{"compound": "In-Zn-O in the amorphous phase (In:Zn at. ratio 2:1)", "system": "O atom (bonded to 3 In and 1 Zn; 2.68 Å from the defect) at an O vacancy (charge +2; the missing O was bonded to 4 In; nearest metals In at 2.1 Å, In at 2.3 Å, In at 2.5 Å, In at 2.6 Å and In at 3.3 Å)", "method": "LAK on r2SCAN geometries", "remark": "such values missed their lab check; a learned potential made the glass", "¹⁷O quadrupole coupling C_Q (eQV_zz/h) [MHz]": 4.52}
{"compound": "pyridine adsorbed on the clean Nb(110) surface", "system": "not dissociated, surface concentration 0.81E14 cm-2", "method": "r2SCAN+rVV10", "deformation energy of the surface [eV]": 0.35, "E(adsorbate in adsorbed geometry) − E(relaxed free adsorbate) [eV]": 3.53, "ΔE_int of the deformed adsorbate and slab [eV]": -7.46, "nonlocal dispersion contribution to the adsorption energy [eV]": -0.60}
{"compound": "product complex of the gas-phase protolysis MoCp2Cl2 + HI → MoCp2ClI + HCl", "system": "calculated as a singlet", "method": "r2SCAN-D4//ωB97X-D3(BJ)", "remark": "not checked against measurements", "enthalpy change from the free reactants at 298 K [kJ mol⁻¹]": -52.4}
{"compound": "OH⁻ attack on a Si(OH)F2-OSiH3 cluster representing SiO2 with Si–O bond rupture in aqueous medium", "system": "4 additional explicit water molecules, 1 M etchant, associative mechanism", "method": "r2SCAN-D4/SMD//B3LYP-D4", "remark": "this method missed its lab check; the change with temperature is unreliable", "per-bond log10 TST rate (rate in s⁻¹) for 1 M etchant at T = 80 °C": 4.9}
{"compound": "amorphous multicomponent oxide with In, Ga and Zn cations in a mole ratio of 3:1:1", "system": "O atom (neighbours Ga at 1.86 Å (which has 4 O), Ga at 2.09 Å (4 O), In at 2.17 Å (6 O), In at 2.33 Å (6 O); 2.36 Å from the defect) at an O vacancy (charge 0; the missing O was bonded to 1 In and 2 Ga; nearest metals In at 1.5 Å, Ga at 1.6 Å, Ga at 2.4 Å, Zn at 2.7 Å and In at 3.4 Å)", "method": "HSE06 on r2SCAN geometries", "remark": "such values missed their lab check; a learned potential made the glass", "¹⁷O quadrupole coupling C_Q (eQV_zz/h) [MHz]": -2.26, "asymmetry ηQ of the quadrupole coupling tensor": 0.46}
{"compound": "monoclinic indium gallium zinc oxide (InGaZnO4)", "space_group": "No. 10", "system": "pair made of a Hf substitutional on In and interstitial O (Hf(In)–O(i)), cation-ordered structure, In site coordinated by 6 O, average distance 2.19 Å, total magnetic moment 1 μB for q = 0 and 0 μB for q = -1", "method": "hybrid DFT (HSE06)", "remark": "one charge is never the lowest (negative U); such values missed their lab check", "0 K emission peak width (FWHM) for capture of a VBM hole by the -1 charge state [eV]": 0.47}
{"compound": "bare Ir(111) substrate", "system": "ordered monolayer of the alkyne C20H38 (R-C≡CH → RCC* + ½ H2, R = octadecyl), grafting density 3.93 molecules/nm², 1 per simulation cell", "method": "optB88-vdW on rev-vdW-DF2 geometries", "remark": "not checked against measurements; a thicker slab probably binds a little more strongly", "grafting energy per molecule from the vapour onto the ungrafted surface (favourable when negative) [eV]": -3.63}
{"compound": "amorphous In-Ga-Zn oxide (In:Ga:Zn = 3:2:1)", "system": "In atom (bonded to 6 O; 3.07 Å from the defect) at an O vacancy holding one H (charge -1; as H on metal; the missing O was bonded to 2 In and 1 Ga; nearest metals Ga at 1.7 Å, In at 1.8 Å, In at 2.2 Å, Ga at 3.1 Å and Ga at 3.4 Å)", "method": "LAK on r2SCAN geometries", "remark": "such values missed their lab check, which had only other elements; a learned potential made the glass; it may ionize in a larger cell; metals trap two of the electrons, and in HSE06 such forms are almost never as stable as charge +1", "¹¹⁵In C_Q [MHz]": -163}
{"compound": "α-Al2O3", "space_group": "R-3c", "system": "Ge on Al's site next to La on Al's site, charge -1", "method": "DFT (r2SCAN)", "remark": "such values missed their lab check", "O 1s binding energy shift relative to defect-free bulk in the initial-state approximation (single atom 1.4 Å from the defect centre) [eV]": -1.07, "O 1s binding energy shift relative to defect-free bulk in the initial-state approximation (single atom 1.9 Å from the defect centre) [eV]": -0.82, "O 1s binding energy shift relative to defect-free bulk in the initial-state approximation (single atom 2.1 Å from the defect centre) [eV]": -0.54, "O 1s binding energy shift relative to defect-free bulk in the initial-state approximation (single atom 2.5 Å from the defect centre) [eV]": 0.03, "O 1s ΔBE (initial state, defective minus perfect crystal, 2-atom average at 2.8 Å from the defect center) [eV]": -0.78, "O 1s binding energy shift relative to defect-free bulk in the initial-state approximation (single atom 2.9 Å from the defect centre) [eV]": -0.77}
{"compound": "N vacancy decorated with 2 F atoms in the interfacial region of Al2O3 on Al0.25Ga0.75N(0001)", "system": "1.5 Å inside Al0.25Ga0.75N from interface 1, Al2O3/Al0.25Ga0.75N on the (0001) Ga face", "method": "DFT (r2SCAN)", "remark": "one site in one model; shallow levels aren't counted; includes a wider rearrangement of the stack", "preferred charge state in the p-type limit (Fermi level at the Al0.25Ga0.75N VBM) [e]": 1, "stable charge state for the Fermi level at the Al0.25Ga0.75N conduction band minimum [e]": -1}
{"compound": "amorphous In-Ga-Zn oxide (In:Ga:Zn = 2:3:1)", "system": "O atom (bonded to 1 In, 1 Ga and 1 Zn; to 1 In, 1 Ga and 2 Zn without the defect; 2.30 Å from the defect) at an O vacancy (charge +2; the missing O was bonded to 2 In and 1 Ga; nearest metals In at 2.1 Å, In at 2.4 Å, Ga at 2.8 Å, Ga at 3.1 Å and Zn at 3.3 Å)", "method": "LAK on r2SCAN geometries", "remark": "such values missed their lab check; a learned potential made the glass; includes a lasting rearrangement of the glass", "¹⁷O quadrupole coupling C_Q (eQV_zz/h) [MHz]": 4.18}
{"compound": "rhombohedral lanthanum aluminum oxide", "system": "interstitial Pd (Pd(i))", "method": "DFT (r2SCAN)", "nearest-neighbor Pd-O distance (charge state +2) [angstrom]": 1.98, "nearest-neighbor Pd-O distance (charge state +1) [angstrom]": 2.09, "nearest-neighbor Pd-O distance (charge state 0) [angstrom]": 2.11}
{"compound": "reaction AlH2(EtCp)* → AlH2* + (EtCp)* on Al-terminated NiAl(100)", "method": "harmonic transition-state theory on rev-vdW-DF2", "remark": "this method missed its lab check on barriers; an adsorbate's ring lies on the surface, and has nearly left its metal; the barrier may be far too high, as the top wasn't joined to the reactant; no saddle, as the path falls straight to the products", "decadic logarithm of the forward rate coefficient in s⁻¹ at 200 °C": 10.6, "decadic logarithm of the forward rate coefficient in s⁻¹ at 300 °C": 11.2, "decadic logarithm of the forward rate coefficient in s⁻¹ at 400 °C": 11.7}
{"compound": "AlN(10-10) passivated with one NH2 group on every outermost Al and one H atom on every outermost N", "system": "band of the Hf-N stretch of N bonded to two C and Hf (mixed with the rock of CH3 bonded to N; 2 modes per cell) at the reacting site after the step N-H* + Hf(NMe2)4 → N-Hf(NMe2)3* + HNMe2, cell covering 0.9 square nanometres", "method": "r2SCAN+rVV10", "remark": "noisy force constants; the product may have lower forms", "ω_harm (intensity-weighted mean) [cm-1]": 530, "harmonic wavenumber ν̃ of the deuterated analogue (D instead of H) [cm-1]": 467}
{"compound": "sublimation Al3(CH2SiMe3)6H3(s) → Al3(CH2SiMe3)6H3(g) (CH2SiMe3 has SMILES C[Si](C)(C)[CH2-])", "system": "ordered representation of a disordered molecular crystal, in space group P21/c, primitive cell containing 4 formula units", "method": "r2SCAN-D4//rev-vdW-DF2", "remark": "the same calculation in rev-vdW-DF2 missed its lab check on differences between like compounds", "vibrationless sublimation energy Δ_subE at 0 K [kJ mol⁻¹]": 142.0, "molar enthalpy of sublimation at T = 298 K, taken as the electronic sublimation energy minus 2RT [kJ mol⁻¹]": 137.0, "D4 dispersion contribution to the static sublimation energy [kJ mol⁻¹]": 113.6}
{"compound": "HfO2", "space_group": "Pca21", "system": "F on O's site next to La on Hf's site, charge +1, spin 1/2, on the O site with 3 Hf at a mean 2.10 Å, about C1 symmetry, nucleus: Hf with 7 O at 2.03 to 2.26 Å, 4.01 Å from the atom with the most spin", "method": "r2SCAN on HSE06 geometries", "remark": "a lower, rearranged state exists; the electron may be partly the host's own; the isotropic part lacks core polarization", "¹⁷⁷Hf isotropic hyperfine parameter a_iso [MHz]": 11.0, "¹⁷⁷Hf anisotropic hyperfine parameter b (A∥ = a + 2b) [MHz]": 5.05}
{"compound": "B3-type GaN with Nd at 25% cation-site occupancy", "system": "zero pressure, one Ga36Nd12N48 SQS", "method": "DFT (r2SCAN)", "remark": "not checked against measurements", "a-axis lattice constant [angstrom]": 4.734}
{"compound": "cubic metallic rhodium (Rh)", "space_group": "No. 225", "system": "cleavage fracture on a (111) plane decorated with Pb_Rh substitutional defects, 1 Pb per 4 primitive in-plane unit cells (planar density 4.0 × 10¹⁴ cm⁻²), electrically neutral cell, fracture plane between layers 2.19 Å apart, Pb inside the crystal before fracture", "method": "DFT (r2SCAN)", "remark": "r2SCAN probably overstates the clean faces' magnetism", "Bader charge on Pb [e]": 0.66, "shortest Pb-Rh interatomic distance [angstrom]": 2.687, "expansion perpendicular to the sheet [angstrom]": 0.20}
{"compound": "the aqueous cleavage of the Si-Si bond of Si(OH)3-SiH2F (a cluster model of silicon) by HF", "system": "3 further explicit waters, etchant at 1 mol/L, associative path", "method": "B3LYP-D4/C-PCM", "remark": "this method missed its lab check", "Gibbs free energy increase at 25 °C between the two points that define the ωB97M-V barrier [kJ mol⁻¹]": 87.1}
{"compound": "MoCp2Cl2 adsorbed on Mo(110) precovered with 14.3 Al per nm²", "system": "1.75 nm² of surface per periodic cell", "method": "RPBE//rev-vdW-DF2", "remark": "the same calculation in rev-vdW-DF2 missed its lab check on clean surfaces; an adsorbed state may be short-lived; it may split as it lands; the clean surface was searched harder than the layer; it binds differently on the clean surface", "adsorption energy relative to that on the clean surface (positive = destabilized) [eV]": 0.58}
{"compound": "rutile TiO2 with 2 Y for Ti and 1 Mo for Ti in 16 formula units", "system": "lowest arrangement found, stress-free, space group P1, the ideal rutile cell's axes a ≤ b", "method": "DFT (LDA)", "remark": "not checked against measurements; the rutile cell is partly reconstructed; the rutile cell can't hold a distortion that may lower it", "a-axis lattice constant [angstrom]": 4.584, "b [angstrom]": 4.615, "c-axis length [angstrom]": 3.002, "V/Z [Å³]": 31.75, "largest cell-angle deviation Δθ_max from 90° [deg]": 0.8}
{"compound": "Zn-doped wurtzite BeO with Zn on 16.7% of cation sites", "system": "zero stress, one Be40Zn8O48 SQS supercell, coherent switching path through the planar layered-hexagonal structure", "method": "r2SCAN+rVV10", "remark": "this method missed its lab check; real films switch at far lower fields", "intrinsic coercive field from the maximum slope of the switching path, forward [MV/cm]": 43.3, "Ec (intrinsic, max. path slope, backward) [MV/cm]": 43.8}
{"compound": "SrTiO3", "space_group": "Pm-3m", "system": "cleavage on the (111) plane, cubic perovskite structure, a cut that shares one atomic plane's atoms between the two sides, with O outermost on one side and Sr and O on the other", "method": "r2SCAN+rVV10 on r2SCAN geometries", "remark": "not checked against measurements; in r2SCAN the structure is unstable, or nearly so, even before it's strained; may depend on the slab's thickness; this cut was chosen for its relaxed work, and a flat one may break fewer bonds", "unrelaxed cleavage energy (total for both faces) [J/m^2]": 5.92}
{"compound": "bare (100)-oriented TiN surface", "system": "one impact of a neutral 15 eV Ar atom, θ = 0°, impact parameters 1.08 Å to the topmost N and 1.12 Å to Ti 0.2 Å below the top, T = 0 K, depth z positive into the slab from the highest host atom, z < 0 above it", "method": "r2SCAN molecular dynamics", "remark": "one trajectory, not a mean", "depth z of the projectile 61.5 fs into the simulation [angstrom]": -1.17, "depth z of the projectile 81.2 fs into the simulation [angstrom]": -1.74, "depth z of the projectile 98 fs into the simulation [angstrom]": -2.40, "depth z of the projectile 112 fs into the simulation [angstrom]": -2.98, "depth z of the projectile 126.1 fs into the simulation [angstrom]": -3.57, "depth z of the projectile 140.1 fs into the simulation [angstrom]": -4.16}